RPBE//r2SCAN+rVV10 gives the removal of one surface atom as CuF2(g) on F-covered Cu(110) at a coverage of 8.4 F atoms/nm², starting from the clean surface (surface unit cell of 0.72 nm²) (remark: not checked against measurements; an upper bound) a removal energy (at the easiest site found, with any ligands taken from the surface) of 2.03 eV.
r2SCAN+rVV10 gives the removal of one surface atom as TiO(g) on formerly bare TiN(100) after exchanging 2.8 N per nm² for O at 2 O per N (surface unit cell of 0.71 nm²) (remark: not checked against measurements; a rebuilt layer, which a real surface needn't reach; an upper bound) a removal energy (at the easiest site found, with any ligands taken from the surface) of 6.28 eV.
r2SCAN+rVV10 predicts that the removal of one surface atom as GeCl2(g) on Cl/Ge(100), coverage 6.3 Cl nm⁻², adsorbed on the clean p(2×2) buckled-dimer reconstruction (surface unit cell of 1.28 nm²) (remark: not checked against measurements; an upper bound) has a removal energy (at the easiest site found, with any ligands taken from the surface) of 3.69 eV.
r2SCAN+rVV10 gives the removal of one surface atom as H2O(g) on hydroxylated (111) surface of bixbyite Y2O3 with 3.1 bridging OH groups per nm², following adsorption of 4.1 HF per nm² (surface unit cell of 1.94 nm²) (remark: not checked against measurements; an upper bound) a removal energy (at the easiest site found, with any ligands taken from the surface) of 1.49 eV.